Calculated properties

RuFe2Ni [P4/mmm], uniaxial strain ∥ [001]: +3%
functional: DFT (PBEsol)
density of states N(E) averaged over approximately E_F ± 0.2 eV: 1.480 states/eV per atom
average band velocity magnitude at E_F: 2.013 10⁵ m/s
near-E_F spin polarization: -19.69 %
maximum spin magnetic moment on a single atom: 2.334 μB
tension-positive uniaxial stress: 4.117 GPa

HfTaSi4 [F222]
functional: DFT (PBE)
density of states N(E) averaged over approximately E_F ± 0.2 eV: 0.220 states/eV per atom

NiCuMg [P3m1], lattice fixed to that of NiCuIn
functional: WC
density of states N(E) averaged over approximately E_F ± 0.2 eV: 0.607 states/eV per atom

CoTe [P63/mmc], on the lattice of CrTe
functional: DFT (PBEsol)
density of states N(E) averaged over approximately E_F ± 0.2 eV: 1.183 states/eV per atom
average band velocity magnitude at E_F: 2.565 10⁵ m/s
near-E_F spin polarization: -37.98 %
maximum spin magnetic moment on a single atom: 0.828 μB

TaMoS3Se [P3m1]
functional: r2SCAN+rVV10
density of states N(E) averaged over approximately E_F ± 0.2 eV: 0.403 states/eV per atom

Ti2PtS4Se2 [P-3m1]
functional: rev-vdW-DF2
density of states N(E) averaged over approximately E_F ± 0.2 eV: 0.191 states/eV per atom

TaTi2Ni2Si3 [Pm], on the lattice of HfTi2Ni2Si3
functional: vdW-DF
density of states N(E) averaged over approximately E_F ± 0.2 eV: 0.982 states/eV per atom

bcc Ta, +2.4% [110] uniaxial strain, lateral dimensions fixed
functional: DFT (PBEsol)
density of states N(E) averaged over approximately E_F ± 0.2 eV: 1.383 states/eV per atom
average band velocity magnitude at E_F: 5.729 10⁵ m/s